First-principles data

[DFT-PBE] trigonal AlB2P3 (P3m1), (11-20) slab, 8.5 Å film: surface energy = 0.83 J m⁻²
[DFT-PBEsol] rhombohedral InF3 (indium fluoride) (R-3c), Cd_In center, 1 in 8 (remark: doubtful: it includes the strain energy of another functional's geometry): substitution energy = 4.14 eV